Computed values

Task: estimate the GGA-PBEsol result for flat-held layered hexagonal GaN containing As substituents on 4.17% of anion sites (stress-free, Ga48N46As2 cell) (remark: not checked against measurements).
Answer: energy relative to the wurtzite phase 491.0 meV per formula unit

Q: What does r²SCAN give for lithium and hafnium co-doped GaN, rocksalt phase, at 12.5% and 25% of the cation sites, respectively (stress-free, one quasi-random Ga30Hf12Li6N48 cell) (remark: the same calculation in r2SCAN+rVV10 missed its lab check)?
A: The energy relative to the wurtzite phase is 314.6 meV per formula unit.

Q: What does HSE06 on r2SCAN+rVV10 geometries give for zinc and tin co-doped GaN, rocksalt phase, at 8.33% and 8.33% of the cation sites, respectively (stress-free, one quasi-random Ga40Zn4Sn4N48 cell) (remark: the same calculation in r2SCAN+rVV10 missed its lab check)?
A: The energy relative to the wurtzite phase is 849.0 meV per formula unit.

Task: estimate the DFT-LDA result for zinc-blende-type BeO alloyed with Zn at a cation fraction of 50% (stress-free, one quasi-random Be24Zn24O48 cell) (remark: not checked against measurements).
Answer: energy relative to the wurtzite phase 3.3 meV per formula unit

Q: What does r²SCAN give for Na-In codoped zincblende ZnO with 25% and 25% of the cations replaced, respectively (stress-free, one quasi-random Zn24Na12In12O48 cell) (remark: not checked against measurements; a structure has almost no gap, so the k-mesh may be too coarse)?
A: The energy relative to the wurtzite phase is 49.3 meV per formula unit.

Q: What does DFT-LDA give for zinc and germanium co-doped AlN, rocksalt phase, at 12.5% and 12.5% of the cation sites, respectively (stress-free, one quasi-random Al36Zn6Ge6N48 cell) (remark: the same calculation in r2SCAN+rVV10 missed its lab check)?
A: The energy relative to the wurtzite phase is 346.9 meV per formula unit.

Task: estimate the r2SCAN+rVV10 result for rock salt AlN with Mg on 25% of the cation sites and Zr on 25% of the cation sites (stress-free, one quasi-random Al24Mg12Zr12N48 cell) (remark: this method missed its lab check).
Answer: energy relative to the wurtzite phase 120.0 meV per formula unit

Q: What does GGA-PBEsol give for layered hexagonal Zn0.67Mg0.33O, held flat, with Sc substituted on 4.17% of cation sites and 2.08% of cation sites left vacant for charge compensation (stress-free, one quasi-random Zn29Mg16Sc2O48 cell) (remark: not checked against measurements)?
A: The energy relative to the wurtzite phase is 23.6 meV per formula unit.

Task: estimate the GGA-PBEsol result for lithium and hafnium co-doped GaN, rocksalt phase, at 2.08% and 4.17% of the cation sites, respectively (stress-free, one quasi-random Ga45Hf2LiN48 cell) (remark: the same calculation in r2SCAN+rVV10 missed its lab check).
Answer: energy relative to the wurtzite phase 740.0 meV per formula unit

Q: What does GGA-PBEsol give for layered hexagonal ZnO, held flat, with Zr substituted on 2.08% of cation sites and 2.08% of cation sites left vacant for charge compensation (stress-free, one quasi-random Zn46ZrO48 cell) (remark: not checked against measurements)?
A: The energy relative to the wurtzite phase is 95.2 meV per formula unit.

Q: What does HSE06 on r2SCAN+rVV10 geometries give for magnesium and germanium co-doped AlN, rocksalt phase, at 4.17% and 4.17% of the cation sites, respectively (stress-free, one quasi-random Al44Mg2Ge2N48 cell) (remark: the same calculation in r2SCAN+rVV10 missed its lab check)?
A: The energy relative to the wurtzite phase is 316.5 meV per formula unit.

Q: What does r2SCAN+rVV10 give for layered hexagonal ZnO, held flat, with Y substituted on 4.17% of cation sites and 2.08% of cation sites left vacant for charge compensation (stress-free, one quasi-random Zn45Y2O48 cell) (remark: not checked against measurements)?
A: The energy relative to the wurtzite phase is 110.8 meV per formula unit.

Task: estimate the r²SCAN result for calcium and tin co-doped GaN, rocksalt phase, at 25% and 25% of the cation sites, respectively (stress-free, one quasi-random Ga24Ca12Sn12N48 cell) (remark: the same calculation in r2SCAN+rVV10 missed its lab check).
Answer: energy relative to the wurtzite phase 288.6 meV per formula unit

Task: estimate the DFT-LDA result for rock salt Zn0.67Mg0.33O with Zr on 4.17% of the cation sites and compensating vacancies on 4.17% of the cation sites (stress-free, one quasi-random Zn28Mg16Zr2O48 cell) (remark: the same calculation in r2SCAN+rVV10 missed its lab check).
Answer: energy relative to the wurtzite phase -9.8 meV per formula unit

Q: What does GGA-PBEsol give for Li-Si co-doped h-BN-like AlN (2.08% Li, 4.17% Si of cation sites), constrained to be planar (stress-free, one quasi-random Al45Si2LiN48 cell) (remark: not checked against measurements)?
A: The energy relative to the wurtzite phase is 182.9 meV per formula unit.

Task: estimate the GGA-PBEsol result for Mg-W co-doped h-BN-like AlN (25% Mg, 8.33% W of cation sites), constrained to be planar (stress-free, one quasi-random Al32Mg12W4N48 cell) (remark: not checked against measurements; a structure has almost no gap, so the k-mesh may be too coarse).
Answer: energy relative to the wurtzite phase 72.8 meV per formula unit

Q: What does DFT-LDA give for rs-Zn0.67Mg0.33O with 8.33% Sc and 4.17% charge-compensating vacancies on the cation sites (stress-free, one quasi-random Zn26Mg16Sc4O48 cell) (remark: the same calculation in r2SCAN+rVV10 missed its lab check)?
A: The energy relative to the wurtzite phase is -43.0 meV per formula unit.

Task: estimate the r2SCAN+rVV10 result for zinc-blende-type ZnO alloyed with Co at a cation fraction of 16.7% (stress-free, one quasi-random Zn40Co8O48 cell) (remark: not checked against measurements; a structure has almost no gap, so the k-mesh may be too coarse; an electronic state is unsure).
Answer: energy relative to the wurtzite phase 15.0 meV per formula unit

Task: estimate the HSE06 on r2SCAN+rVV10 geometries result for sphalerite-type Zn0.67Mg0.33O with In occupying 4.17% of the cation sublattice and compensating vacancies occupying 2.08% of it (stress-free, one quasi-random Zn29Mg16In2O48 cell) (remark: not checked against measurements).
Answer: energy relative to the wurtzite phase 43.4 meV per formula unit

Task: estimate the DFT-LDA result for In-Y co-doped h-BN-like AlN (8.33% In, 8.33% Y of cation sites), constrained to be planar (stress-free, one quasi-random Al40In4Y4N48 cell) (remark: not checked against measurements).
Answer: energy relative to the wurtzite phase 225.6 meV per formula unit

Task: estimate the GGA-PBEsol result for rock salt Al0.67Sc0.33N with Ca on 2.08% of the cation sites and Ti on 2.08% of the cation sites (stress-free, one quasi-random Al30Sc16TiCaN48 cell) (remark: the same calculation in r2SCAN+rVV10 missed its lab check).
Answer: energy relative to the wurtzite phase 30.7 meV per formula unit

Q: What does r²SCAN give for zinc blende Al0.75Sc0.25N with As on 8.33% of the anion sites (stress-free, one quasi-random Al36Sc12N44As4 cell) (remark: not checked against measurements)?
A: The energy relative to the wurtzite phase is 111.2 meV per formula unit.

Q: What does r2SCAN+rVV10 give for the zinc blende polymorph of Al0.75Sc0.25N with an anion-site As fraction of 4.17% (stress-free, one quasi-random Al36Sc12N46As2 cell) (remark: not checked against measurements)?
A: The energy relative to the wurtzite phase is 106.8 meV per formula unit.

Task: estimate the HSE06 on r2SCAN+rVV10 geometries result for Ca-Ge co-doped h-BN-like GaN (12.5% Ca, 12.5% Ge of cation sites), constrained to be planar (stress-free, one quasi-random Ga36Ca6Ge6N48 cell) (remark: not checked against measurements).
Answer: energy relative to the wurtzite phase 409.1 meV per formula unit